Simulation summary

[r2SCAN] Sr4Zn3In (Pmm2, no. 25): modulus of rigidity (G) = 10.9 GPa, modulus of elasticity in tension = 28.8 GPa, Poisson coefficient = 0.32, ρ_calc = 4.22 g/cm3, bulk modulus under hydrostatic loading = 26.1 GPa, universal anisotropy index A^U = 1.8
[r2SCAN] Cu13SnVAs2S16 (Cc): ΔH_f = -0.4 eV/atom
[r2SCAN] TaNbMn2 (P4/mmm, no. 123): ρλ product along the least favorable axis = 15.3 ×10⁻¹⁶ Ω m²
[r2SCAN+rVV10] Cs2NaCu2Cl6 (C2/m, no. 12): site-projected magnetic moment of Cu = 0.33 μ_B